## rhombohedral ordered Hg0.6Zn0.4Te (R3m, rhombohedral)
DFT (r2SCAN) results
average volume per atom: 32.7 Å³/atom